Within DFT (r2SCAN), Al3As2P (Cmc21) is found to have a calculated band gap of 2.18 eV.